Computed values

| formula | space group | system | functional | remark | ionization energy [eV] |
|---|---|---|---|---|---|
| Ga6Te2Se3S | Cm | free-standing 2D crystal, 1-layer slab | r2SCAN+D3(BJ) | doubtful | 5.74 |